PdRuF₆ (P3̄) by BEEF-vdW → magnetic moment 0.05 μB per atom